| Crystal | Symmetry | Functional | Remark | Excess enthalpy over a mechanical mixture of I-42d CuGaSe<sub>2</sub> and I-42d CuGaS<sub>2</sub> [meV per atom] |
|---|---|---|---|---|
| Cu2Ga2SeS3 | C2 | B3LYP | doubtful: it includes the strain energy of another functional's geometry | 6.262 |